DFT results

Q: What does r²SCAN give for NiCo3Ta2 (space group R-3m)?
A: The largest atomic moment is 1.62 μB, the magnetisation is 0.80 T, the size of the spin polarisation at Fermi level is 4 % and the lead of parallel spins over the best other order is 16 meV per magnetic atom.

Task: estimate the r²SCAN result for MnMo2W2 (space group R-3m).
Answer: largest atomic moment 3.39 μB, magnetisation 0.00 T, size of the spin polarisation at Fermi level 0.00 % and lead of parallel spins over the best other order -110 meV per magnetic atom

Q: What does r²SCAN+rVV10 give for AgMn5As2 (space group Amm2)?
A: The largest atomic moment is 4.04 μB, the magnetisation is 0.00 T, the size of the spin polarisation at Fermi level is 0.00 % and the lead of parallel spins over the best other order is -155 meV per magnetic atom.

Task: estimate the r²SCAN+rVV10 result for AlGaNiS4 (space group Imma).
Answer: largest atomic moment 1.38 μB, magnetisation 0.00 T and lead of parallel spins over the best other order -44.8 meV per magnetic atom

Q: What does r²SCAN+U+rVV10 give for VSn2O6 (space group Pmn2_1) (remark: the magnetic order is undecided)?
A: The largest atomic moment is 0.83 μB, the magnetisation is 0.12 T and the lead of parallel spins over the best other order is 0.0 meV per magnetic atom.

Task: estimate the r²SCAN result for Heusler GaVFe2.
Answer: largest atomic moment 2.19 μB, magnetisation 0.00 T and size of the spin polarisation at Fermi level 0.00 %

Q: What does r²SCAN give for CoFeMn2 (space group P4mm)?
A: The largest atomic moment is 3.42 μB, the magnetisation is 0.00 T, the size of the spin polarisation at Fermi level is 0.00 % and the lead of parallel spins over the best other order is -117 meV per magnetic atom.

Task: estimate the HSE result for Ti5AgLi12Si6O29 (space group P4mm) (remark: the magnetic order is undecided).
Answer: largest atomic moment 0.50 μB and magnetisation 0.02 T

Task: estimate the r²SCAN+rVV10 result for VTe (space group P4/nmm).
Answer: largest atomic moment 1.75 μB and magnetisation 0.00 T

Task: estimate the r²SCAN result for CoFe2Zr3O (space group Fd-3m).
Answer: largest atomic moment 2.79 μB, magnetisation 0.64 T, size of the spin polarisation at Fermi level 22 % and lead of parallel spins over the best other order 150 meV per magnetic atom

Q: What does r²SCAN+U give for Sc2NiO4 (space group P-1)?
A: The largest atomic moment is 1.68 μB, the magnetisation is 0.03 T and the lead of parallel spins over the best other order is -55 meV per magnetic atom.

Task: estimate the r²SCAN+U result for Cu3Sr2BaO6 (space group P6/mmm) (remark: the magnetic order is undecided).
Answer: largest atomic moment 0.55 μB, magnetisation 0.00 T and lead of parallel spins over the best other order -102 meV per magnetic atom

Q: What does r²SCAN+rVV10 give for In2CrTe6 (space group P-1)?
A: The largest atomic moment is 3.17 μB, the magnetisation is 0.00 T and the lead of parallel spins over the best other order is -1 meV per magnetic atom.

Task: estimate the r²SCAN+U+rVV10 result for Fe2OCl4 (space group Pnnm).
Answer: largest atomic moment 3.56 μB, magnetisation 0.00 T and lead of parallel spins over the best other order -199.5 meV per magnetic atom

Q: What does r²SCAN give for V2Hf6Ge (space group P-6m2)?
A: The largest atomic moment is 1.86 μB, the magnetisation is 0.00 T, the size of the spin polarisation at Fermi level is 0.00 % and the lead of parallel spins over the best other order is -62 meV per magnetic atom.

Q: What does r²SCAN+U give for VCsF3 (space group P6_3/mmc)?
A: The largest atomic moment is 2.31 μB, the magnetisation is 0.00 T and the lead of parallel spins over the best other order is -38 meV per magnetic atom.

Q: What does r²SCAN give for ZnMn3Ba2Ge4 (space group P4/nmm)?
A: The largest atomic moment is 3.95 μB, the magnetisation is 0.00 T, the size of the spin polarisation at Fermi level is 0.00 % and the lead of parallel spins over the best other order is -122 meV per magnetic atom.

Task: estimate the r²SCAN+U result for Magnéli phase Ti6O11.
Answer: largest atomic moment 0.58 μB, magnetisation 0.00 T and lead of parallel spins over the best other order -3 meV per magnetic atom

Q: What does r²SCAN give for CuNi3Co3 (space group Pmma) (remark: the magnetic order is undecided)?
A: The largest atomic moment is 2.04 μB, the magnetisation is 1.21 T, the size of the spin polarisation at Fermi level is 50 % and the lead of parallel spins over the best other order is 0.0 meV per magnetic atom.

Q: What does r²SCAN+U give for Mn2Fe8O25P5 (space group C2/c)?
A: The largest atomic moment is 4.16 μB, the magnetisation is 0.00 T and the lead of parallel spins over the best other order is -57 meV per magnetic atom.

Q: What does r²SCAN give for Mn4IrSi3N8 (space group P-4)?
A: The largest atomic moment is 3.73 μB, the magnetisation is 0.07 T, the size of the spin polarisation at Fermi level is 92 % and the lead of parallel spins over the best other order is -137.8 meV per magnetic atom.

Q: What does r²SCAN+U+rVV10 give for MnGeTeO6 (space group P6_322)?
A: The largest atomic moment is 4.37 μB, the magnetisation is 0.00 T and the lead of parallel spins over the best other order is -3 meV per magnetic atom.

Task: estimate the r²SCAN+U result for MnY3O6 (space group P2/c).
Answer: largest atomic moment 3.25 μB, magnetisation 0.00 T and lead of parallel spins over the best other order -9 meV per magnetic atom

Q: What does r²SCAN+rVV10 give for Co2BPSe6 (space group P4_2nm)?
A: The largest atomic moment is 2.11 μB, the magnetisation is 0.00 T and the lead of parallel spins over the best other order is -178 meV per magnetic atom.

Q: What does r²SCAN give for MnCr3B8 (space group R-3m)?
A: The largest atomic moment is 1.98 μB, the magnetisation is 0.11 T, the size of the spin polarisation at Fermi level is 23 % and the lead of parallel spins over the best other order is 44 meV per magnetic atom.

Task: estimate the r²SCAN result for ZrGdO4 (space group P-1) (remark: the magnetic order is undecided).
Answer: largest atomic moment 6.85 μB and lead of parallel spins over the best other order -5 meV per magnetic atom

Task: estimate the r²SCAN result for MnTiSc2 (space group Fm-3m).
Answer: largest atomic moment 4.04 μB, magnetisation 0.06 T, size of the spin polarisation at Fermi level 12 % and lead of parallel spins over the best other order -370.7 meV per magnetic atom

Q: What does r²SCAN give for Cr2Ge (space group Pnma)?
A: The largest atomic moment is 3.16 μB, the magnetisation is 0.00 T and the size of the spin polarisation at Fermi level is 45 %.

Q: What does r²SCAN give for FeMnSe2 (space group I-42d)?
A: The largest atomic moment is 4.21 μB, the magnetisation is 0.12 T and the lead of parallel spins over the best other order is -184 meV per magnetic atom.

Task: estimate the r²SCAN result for PdGeTeO6 (space group P312).
Answer: largest atomic moment 1.36 μB, magnetisation 0.00 T and lead of parallel spins over the best other order -42 meV per magnetic atom

Task: estimate the r²SCAN result for ZrTi2Nb (space group P21/m).
Answer: largest atomic moment 0.76 μB, magnetisation 0.00 T and size of the spin polarisation at Fermi level 0.00 %

Q: What does r²SCAN give for Fe4N3 (space group P-43m)?
A: The largest atomic moment is 2.66 μB, the magnetisation is 0.00 T, the size of the spin polarisation at Fermi level is 0.00 % and the lead of parallel spins over the best other order is -169.5 meV per magnetic atom.